formula	symmetry	case	functional	remark	result
Si2Ti	Fddd, no. 70	free-standing 0.56 nm diameter [001] nanowire, axes chosen so that a < b < c, 15-atom Ti5Si10 repeat unit	r2SCAN	partly reconstructed from the ideal cut; magnetic here, unlike the bulk, perhaps spuriously	density of states at the Fermi level (broadened, with the Fermi level inside its gap) 0.0263 states/(eV atom)
Cu	Fm-3m, no. 225	randomly placed P atoms on Cu sites, c = 2.9/100 per lattice site	LDA on PBEsol geometries	-	density of states at the Fermi level 0.29 states/(eV atom)
Ru2Al3	I4/mmm	randomly placed interstitial O atoms, 6.0 per 100 lattice sites	LDA on PBEsol geometries	a cell changed shape, which a film might not allow	density of states at the Fermi level 0.29 states/(eV atom)
MoSi2	I4/mmm	randomly placed Si vacancies, 12.2 per 100 lattice sites, or 18% of the Si sites	LDA on PBEsol geometries	the lattice partly rebuilt itself on relaxing; a cell changed shape, which a film might not allow; not fully relaxed	density of states at the Fermi level 0.50 states/(eV atom)